DFT results

Crystal & Space group & System & Theory & Remark & Result \\
\hline
rutile TiO2 with 1 Si for Ti in 8 formula units & - & (001) film at -2% biaxial strain, space group C2/m & HSE06 on r²SCAN+rVV10 geometries & not checked against measurements & computed band-gap energy 3.44 eV \\
clean Si(001)-(2×1) surface & - & band of the Si-H stretch of SiH bonded to three Si (one mode per cell) at the reacting site after the step AsH3(g) → AsH2* + H* (at the two atoms of one dimer (bare Si and bare Si)), lateral cell size 2.4 nm² & PBEsol & the product may have lower forms & harmonic vibrational frequency 2099 1/cm \\
zincite (OZn) & - & interstitial Ni, at the chemical-potential limit giving the lowest formation energy, Δμ(Ni) = 0 eV (elemental reference) & r²SCAN with HSE06 band edges & a lower state may be missing; not checked against measurements & E$_{form}$ at the VBM (q = +2) -1.20 eV; E$_{form}$ at the VBM (q = +1) 0.88 eV; E$_{form}$ at the VBM (q = 0) 3.20 eV; energy of defect formation with the Fermi level at the gap centre 1.34 eV \\
reduced-density amorphous InGaZnO$_4$ (ρ = 4.75 g cm⁻³) & - & 8 O atoms (those within 4 Å of the defect) at an O vacancy holding one H (charge +1; as H on metal; the missing O was bonded to 2 In and 1 Ga; nearest metals Ga at 1.9 Å, In at 2.1 Å, In at 2.5 Å, Ga at 3.3 Å and In at 3.7 Å) & r²SCAN & not checked against measurements; a learned potential made the glass; without the cell's charged background, about 0.2 eV higher per unit of positive charge & average initial-state O 1s core-level binding energy shift relative to the same atoms in the defect-free structure 0.38 eV \\
NiSc & Pm$\bar{3}$m & - & PBEsol & not checked against measurements & ballistic conductance per unit area across the (001) plane 0.942 ×10¹⁵ S/m²; ballistic conductance per unit area across the (110) plane 1.06 ×10¹⁵ S/m²; ballistic conductance per unit area across the (111) plane 1.11 ×10¹⁵ S/m²; orientation-averaged ballistic conductance per unit area 1.05 ×10¹⁵ S/m² \\
Si impurity at the Σ9 (114)[1$\bar{1}$0] symmetric tilt grain boundary in face-centered cubic Ir & - & one impurity atom per 1.25 nm² & r²SCAN & only its sign was checked against measurements; the parted cell's thin grains changed as it relaxed & Rice-Wang change in work of separation per solute atom, solute left in its as-cleaved position (negative if embrittling) -0.36 eV; ΔW$_{sep}$ (solute at its as-cleaved surface site) -0.05 J/m^2 \\
the reaction CH3N(CH2)CH3* + O* → CH3N(CH)CH3* + OH* on W(110) & - & - & r²SCAN+rVV10//rev-vdW-DF2 & not checked against measurements & energy of reaction with all species adsorbed separately 0.81 eV \\
NbO(OH)₂-NHNbO(OH)₂ + H₃PO₄ reaction in water (Nb–N cleavage, cluster model of an oxidized Nb nitride surface) & - & 1 M etchant, 3 more waters treated explicitly, bond from the metal to the incoming group forms first & LC-ωPBE-D3(BJ)/SMD//B3LYP-D4 & this method missed its lab check; includes the metal's uptake of water; the metal may hold too few waters; forms with a further bridge, which can be much lower, were left out & Gibbs free energy of the reactant complex relative to the separated reactants at 25 °C -44.2 kJ/mol; first transition-state free energy referenced to the reactants at infinite separation (niobium–oxygen bond formation, 25 °C) -28.1 kJ/mol; G(first intermediate) − G(separated reactants) at 25 °C (intermediate with the bond intact and a new non-water group on the metal) -46.3 kJ/mol; Gibbs energy ΔG of transition state 2 (transfer of hydrogen) relative to the infinitely separated reactants at 25 °C -48.0 kJ/mol; Gibbs energy of the 2nd intermediate with respect to the infinitely separated reactants at 25 °C (bond retained, new group other than water coordinated to the metal) -96.5 kJ/mol; relative Gibbs energy of the third transition state (Nb-O bond formation, 25 °C, separated reactants = 0) -75.0 kJ/mol \\
amorphous Ga2O3 & - & O atom (bonded to 3 Ga; 2.50 Å from the defect) at interstitial H (charge +1; as a hydroxyl; nearest metals Ga at 2.4 Å, Ga at 2.5 Å, Ga at 2.8 Å, Ga at 3.3 Å and Ga at 3.3 Å) & HSE06 on r²SCAN geometries & such values missed their lab check; a learned potential made the glass; includes a lasting rearrangement of the glass & ¹⁷O C_Q 5.97 MHz \\
InAs & F-43m & C on As's site at the coherent twin boundary on (111), a rotation twin, charge -1 & PBEsol on r²SCAN geometries & not checked against measurements & dopant segregation energy at the site closest to the fault plane, taken from the side of the polar fault with the lower dopant energy, negative values meaning segregation is favored 0.027 eV; minimum segregation energy over sites near the planar fault, for the side of the polar fault on which the defect has the lower energy, negative if bound to the fault 0.011 eV \\
amorphous phase of In-Ga-Zn-O with 1:2:1 cation stoichiometry & - & O atom (bonded to 2 In, 1 Ga and 1 Zn at 1.88 to 2.49 Å), quenched structure 2, no defects & r²SCAN with semicore states & such values missed their lab check; a learned potential made the glass & ¹⁷O C_Q -3.84 MHz \\
the gas-phase dissociative electron attachment e⁻ + MoOCl(NMe2) → MoO(NMe2) + Cl⁻ & - & - & ωB97M-V//ωB97X-D3(BJ) & not checked against measurements; a ground state's spin is unsure & thermochemical onset at 0 K 0.89 eV \\
aqueous cleavage of the Si-O bond of Si(OH)3-OAl(OH)3⁻ (a cluster model of a silicate of Al) by H3PO4 & - & microsolvated by 3 extra waters, 1 mol/L etchant, associative route & ωB97M-V/C-PCM//B3LYP-D4 & this method missed its lab check; includes the metal's uptake of water; the metal may hold too few waters; forms with a further bridge, which can be much lower, were left out & Gibbs free energy of the reactant complex relative to the separated reactants at 25 °C -28.8 kJ/mol; first transition-state free energy referenced to the reactants at infinite separation (silicon–oxygen bond formation, 25 °C) 41.8 kJ/mol; relative free energy ΔG of the adduct IM1 at 25 °C (separated reactants taken as zero) 27.8 kJ/mol; Gibbs energy ΔG of transition state 2 (transfer of hydrogen) relative to the infinitely separated reactants at 25 °C 37.1 kJ/mol; relative Gibbs energy of the adduct INT2 (25 °C, separated reactants as zero) 35.5 kJ/mol; G(TS3, Si-O breaking) − ΣG(isolated reactants) at 25 °C 49.0 kJ/mol \\
SiC & P63mc & N on C's site at the triple Shockley stacking fault (5,3) on (0001), 4H polytype, Zhdanov numbers counted towards the Si face, charge +1 & r²SCAN (VASP) & - & Bader charge on N at the site closest to the fault plane -2.3 e; closest nitrogen–silicon contact at the position nearest the plane of the fault 1.908 angstrom; N off-site displacement (site nearest the fault plane) 0.00 angstrom; Bader charge of N far from the fault -2.3 e; minimum N–Si distance far from the fault plane 1.908 angstrom; distance of the N atom from its ideal site in the bulk-like region far from the fault 0.00 angstrom \\
reaction Mo(CH2CHCH2)Cp(CO)2* → Mo(CH2CHCH2)Cp(CO)* + CO* on Mo(321) & - & - & optB88-vdW//rev-vdW-DF2 & this method puts whole depositions too far uphill & energy of reaction with all species adsorbed separately -0.75 eV \\
reaction dmap* → CH3N(CH3)CHCH(CH3)O* + H* on Si-terminated NiSi2(111) & - & dmap: 1-dimethylamino-2-propoxide & r²SCAN+rVV10//rev-vdW-DF2 & the same calculation in rev-vdW-DF2 missed its lab check; the barrier may be too low, as DFT didn't follow the whole path & transition-state energy relative to the adsorbed reactant 1.50 eV \\
isolated neutral Ar–Cd diatomic system & - & lowest-energy spin-unrestricted solution found & scalar-relativistic r²SCAN & - & twice the total spin projection (2S_z) at 1.4 Å 0.00; twice the total spin projection (2S_z) at 1.5 Å 0.00; twice the total spin projection (2S_z) at 1.6 Å 0.00; twice the total spin projection (2S_z) at 1.8 Å 0.00; twice the total spin projection (2S_z) at 2 Å 0.00; twice the total spin projection (2S_z) at 2.2 Å 0.00 \\
gas-phase dissociation Ga(vinyl)2⁻ → Ga(vinyl) + C2H3⁻ & - & - & ωB97M-V//ωB97X-D3(BJ) & not checked against measurements & fragmentation energy at 0 K 2.32 eV \\
[Ni(C$_4$H$_3$O$_6$)(H$_2$O)$_3$]⁻ in aqueous solution & - & octahedral, triplet, ligand bound by 1 alcohol O and 2 carboxyl O, protonated at alcohol O; ligand, in any protonation state: L-tartrate & ωB97M-V/SMD//B3LYP-D4 with no outer waters & - & Wiberg bond order from Ni to the ligand's alcohol O 0.27; ligand carboxyl O–Ni Wiberg bond order 0.18; lowest Ni–OH2 Wiberg bond index 0.13; Ni–H₂O Wiberg bond order (highest value) 0.14 \\
clean (0001) face of Al$_2$O$_3$ in the alpha phase & - & Se atom (in HSe; bonded to H, and to Al of the surface) of reacted H2Se (split into HSe (on Al) and H (on O)), areal coverage of 0.73 per square nanometer & PBEsol ΔSCF on r²SCAN+rVV10 geometries & not checked against measurements; other products may be lower & selenium 3d5/2 core-electron binding energy shift (ΔCEBE) from Se bonded to 2 H in gaseous H$_2$Se -2.96 eV \\
CNH on Pt(111) & - & - & optB88-vdW//rev-vdW-DF2 & the same calculation in rev-vdW-DF2 missed its lab check & energy of formation from CH$_4$(g), NH$_3$(g) and H$_2$(g) 1.62 eV \\
w-Al$_{0.67}$Sc$_{0.33}$N:La with La at 16.7% of cation sites & - & (0001) growth plane, +2% biaxial strain, one quasi-random Al$_{24}$Sc$_{16}$La$_8$N$_{48}$ simulation cell, free of domain walls & PBEsol & not checked against measurements & 33 component of the piezoelectric stress tensor e 2.68 C/m2; 31 component of the piezoelectric stress tensor e -0.63 C/m2; 15 component of the piezoelectric stress tensor e -0.34 C/m2; e31,f -2.48 C/m2 \\
sinoite (N$_2$OSi$_2$) & - & O monovacancy, charge -1, spin 1/2, about C1 symmetry, nucleus: Si with 1 O at 1.64 Å and 3 N at 1.72 to 1.74 Å, 3.18 Å from the atom with the most spin & r²SCAN on HSE06 geometries & - & local spin population from Voronoi analysis 0.014 electrons \\
a-SiC:H with 42 at.% H (modeled as Si$_{40}$C$_{44}$H$_{60}$) & - & one H2 molecule, in the ring of 12 Si and 12 C atoms forming one cell's bottleneck, centred 1.54 Å from the nearest atom of the undisturbed network, closest approach 1.50 Å (H to H) & r²SCAN+rVV10 & not checked against measurements; the glass is a bond-switching model & permeation barrier (highest point on the lowest-barrier path through the glass, relative to the free gas) 0.84 eV; energy barrier for diffusion along the easiest path through the glass (highest point minus lowest-energy site) 0.87 eV; zero-point energy correction to the permeation barrier 0.12 eV \\
the aqueous cleavage of the Si-H bond of Si(BH3⁻)(SiH3)(OH)-H (a cluster model of silicon with boron) by HF2⁻ & - & 3 further explicit waters, etchant at 1 mol/L, direct path with no adduct & ωB97M-V/C-PCM//B3LYP-D4 & this method missed its lab check; continuum solvation is poor at so high a charge & activation free energy at 25 °C (largest rise from the reactants or any earlier minimum) 105.1 kJ/mol; log₁₀(k$_{TST}$/s⁻¹) per bond (25 °C, [etchant] = 1 M) -5.6 \\
Si–N bond cleavage by HF together with H$_3$O⁺ in the silicon nitride cluster model Si(NHSiH$_3$)$_2$(NH$_2$)-NH$_2$ in aqueous solution & - & 3 extra explicit H2O, [preassociated etchant] = 1 M, associative mechanism & ωB97M-V/C-PCM//B3LYP-D4 & this method missed its lab check & Gibbs free energy of the reactant complex relative to the separated reactants at 25 °C -29.1 kJ/mol; ΔG(separated reactants → TS1) for Si-F formation with 2 H transfers at 25 °C -17.0 kJ/mol; relative free energy ΔG of the adduct IM1 at 25 °C (separated reactants taken as zero) -56.6 kJ/mol; relative Gibbs energy of the adduct INT2 (25 °C, separated reactants as zero) -107.6 kJ/mol; Gibbs free energy of the product complex relative to the separated reactants at 25 °C -159.9 kJ/mol \\
the reactant complex of the gas-phase silylation MoCl4 + SiHCl3 → Mo(SiCl3)Cl3 + HCl & - & triplet & ωB97X-D3(BJ) & - & Mo–Cl separation for the bond that undergoes scission in the reaction 2.24 angstrom; Mo-Cl MBO (bond broken on reaction) 1.08; H–Si separation for the bond that undergoes scission in the reaction 1.46 angstrom; H-Si MBO (bond broken on reaction) 0.94; separation of the molybdenum and silicon atoms between which the reaction forms a bond 3.78 angstrom; Mayer bond order (MBO) of the Mo–Si bond created during the reaction 0.00 \\
sublimation Ga2(dmap)2(Me)4(s) → Ga2(dmap)2(Me)4(g) & - & hypothetical molecular crystal isostructural with the In analogue, space group P21/c, 4 f.u. per primitive cell, ordered approximation to a disordered crystal & r²SCAN-D4//rev-vdW-DF2 & the same calculation in rev-vdW-DF2 missed its lab check on differences between like compounds & energy of sublimation in the static-lattice approximation 111.0 kJ/mol; latent heat of sublimation at 298 K, estimated by subtracting 2RT from the static energy 106.0 kJ/mol; DFT-D4 dispersion term in the electronic sublimation energy 76.2 kJ/mol \\
perovskite SrTiO3 & - & (001) film clamped to the lattice of SrRuO3, space group Cc & r²SCAN+rVV10 & not checked against measurements; its symmetry isn't settled & fraction of O character at the top of the valence band 0.98; Ti weight at the conduction band minimum (CBM) 0.94 \\
reaction Ru(cymene)(chd)* + O* → Ru(cyclo[C(C(CH3)2)CHCHC(CH3)CHCH])(chd)* + OH* on Ru(0001) & - & chd: 1,3-cyclohexadiene, cymene: p-cymene & RPBE//rev-vdW-DF2 & - & E$_a$ relative to separately adsorbed reactants 1.62 eV \\
gas-phase dissociative ionization e⁻ + SeCl(OMe) → Se(OMe) + Cl⁺ + 2 e⁻ & - & - & ωB97M-V//ωB97X-D3(BJ) & not checked against measurements & thermochemical onset at 0 K 15.62 eV \\
gaseous SF5Br & - & name: bromopentafluorosulfur & ωB97M-V//ωB97X-D3(BJ) & - & Br 4p AO contribution to the excess-electron MO (optimized anion) 44 %; F 2p AO contribution to the excess-electron MO (optimized anion) 26 %; S 3s AO contribution to the excess-electron MO (optimized anion) 20 %; S 3p AO contribution to the excess-electron MO (optimized anion) 8 %; root-mean-square (RMS) radius of the orbital occupied by the extra electron in the geometry-optimized anion 1.9 angstrom \\